Simulation summary

Crystal; Space group; Method; Formation energy [eV per atom]
C20H28CuNa2O26; C2/m; r2SCAN+rVV10; -0.89